First-principles data

| crystal | symmetry | system | theory | remark | net moment [μB per atom] |
|---|---|---|---|---|---|
| AlCo | P4/nmm, tetragonal | - | RPBE | - | 0.54 |
| Li2CuW2O8 | P-1, triclinic | - | PBE | - | 0.08 |
| TmN | Fm-3m | - | PBE | - | 0.95 |
| Ba2Co3AgO6 | Fmmm, orthorhombic | - | PBE+U | - | 0.00 |
| Pb2FeTaO6 | Pmm2 | -1% biaxial strain in the (010) plane | PBEsol | not the ground state | 0.42 |
| MnC2O6 | P21/c | spins ferromagnetic | PBE+D3(BJ) | - | 0.33 |
| LiAgV2O6 | C2/c, monoclinic | - | r²SCAN | - | 0.00 |
| Gd3Zn2Si3 | Cmcm, orthorhombic | - | PBE+U | - | 2.83 |